r²SCAN predicts that SiGe3N4O2 (space group No. 1) has a ρ of 4.179 g/cc, a mean nearest-neighbour (NN) spacing of 1.728 angstrom, a cell length a of 5.052 angstrom, a b of 5.417 angstrom, a c lattice constant of 5.423 angstrom and a mean Si–neighbor distance (4 nearest neighbors) of 1.703 angstrom.
PBEsol gives CdHg5S4Te2 (space group No. 156) (+2% strain applied along the [11-20] axis) (remark: without LO-TO splitting) an ω_max(Γ) of 269 1/cm.
r²SCAN gives Ni3PdO4 (space group No. 69) a ρ of 6.919 g/cc, a mean nearest-neighbour (NN) spacing of 1.889 angstrom, a cell length a of 5.572 angstrom, a b of 5.892 angstrom, a c lattice constant of 10.13 angstrom and a mean Pd–neighbor distance (4 nearest neighbors) of 2.021 angstrom.
PBEsol predicts that ZrAgIn2 (space group P4/mmm) has an average DOS within approximately ±0.2 eV of the Fermi level of 0.376 states/eV per atom, a Fermi-surface average of vF of 5.856 10⁵ m/s, a Voigt–Reuss–Hill shear modulus of 50.74 GPa, a modulus of elasticity (Hill average) of 130.4 GPa, a c11 of 152.5 GPa and a c12 of 73.80 GPa.
r²SCAN gives CoIr3Sb4Se4 (space group No. 146) a formation energy per atom of -0.5 eV/atom.
PET-MAD-S 1.6 (machine-learned potential) gives CsK2In2I5 (space group No. 12) a Voigt–Reuss–Hill shear modulus of 5.27 GPa, a modulus of elasticity (Hill average) of 13.56 GPa, a highest Gamma-point phonon wavenumber of the calculated cell of 113.5 1/cm, a mixing energy relative to Cs3In2I5 and K3In2I5 in the C2/m structure of 3.312 meV atom⁻¹, a Voigt-Reuss-Hill Poisson ratio ν_VRH of 0.287 and an aggregate compressional wave velocity VP of 2.138 km/s.
r²SCAN gives In3AlSb2As2 (space group No. 5) a mean atomic volume of 30 A^3/atom.
r²SCAN predicts that CsSiH2 (space group No. 5) has a relative permittivity εr (electronic contribution, averaged over directions) of 3.163 and a static refractive index n(0) averaged over directions of 1.778.